Crystal	System	Functional	Remark	Relative stability of substitutional Mg (energy above the lowest-energy Mg state there) [eV]	Excess energy of the Mg_Cu–V_Cu defect complex over the most favorable Mg state there [eV]
Mg diffusion along the coincidence interface between Cu (111) and Ru (0001)	commensurate 13:12 supercell, rotated 16.1°, with Ru strained -2.7%/-2.7%	RPBE	the same calculation in r2SCAN missed its lab check; an idealized interface	0.00	0.65